Simulation summary

We ran HSE06 on triclinic C10H26Cl2MgN6O8 [P-1] and found that its theoretical bandgap is 4.51 eV.
When Sr2CrSnO6 [C2/m] is calculated with r2SCAN+U, the Cr 3d orbital occupancy per atom is 3.9, the occupied Cr 3d band center relative to the valence band maximum is -3.31 eV, the Sn 5s orbital occupancy per atom is 0.6, the occupied Sn 5s band center relative to the valence band maximum is -7.38 eV, the Sn 5p orbital occupancy per atom is 0.9 and the occupied Sn 5p band center relative to the valence band maximum is -4.68 eV.